Calculated properties

When a substitutional palladium impurity at the indium site in α′-InAg$_3$ [Pm$\bar{3}$m] (1 in 8) is calculated with r2SCAN+rVV10+SOC, the N(E) within ~0.4 eV of E$_F$ is 0.282 states/eV per atom.
We ran DFT-PBEsol on InAgMgS$_3$ [Cm] and found that its cell volume per atom is 23.4 A^3/atom.
When a neutral Ta-on-Nb antisite (next to 4 Nb and 4 Ta) in TaNb2 [Cmmm] (24-atom cell, Ta-rich) is calculated with DFT-r2SCAN, the formation enthalpy is -0.02 eV.
We ran DFT-HSE06 on a neutral indium antisite on the barium site (18-fold site) in In$_5$Ba$_3$ [P6$_3$/mmc] (32-atom cell, Ba-rich) (remark: doubtful: it includes the strain energy of another functional's geometry) and found that its formation enthalpy is 2.63 eV.
We ran DFT-PBEsol on a (001)-oriented InBa$_4$O surface [I4$_1$/a] (18.0 Å film) and found that its γ$_{surf}$ is 0.37 J/m2.
When ReMoS$_4$ [Cm] is calculated with HSE06+D3(BJ), the calculated minimum vertical band gap is 1.150 eV.
When MgCdSSe [P4/mmm] is calculated with DFT-PBEsol, the N(E) within ~0.2 eV of E$_F$ is 0.091 states/eV per atom, the Voigt–Reuss–Hill shear modulus is 39.77 GPa, the Young's modulus (Voigt–Reuss–Hill average) is 101.3 GPa, the elastic stiffness c11 is 128.4 GPa, the elastic stiffness c12 is 54.32 GPa and the elastic stiffness c13 is 44.44 GPa.
We ran DFT-HSE06 on the (11-20) surface of CoCuAl3 [R3m] (5.5 Å film) and found that its magnetic moment per atom is 0.37 Bohr magnetons per atom.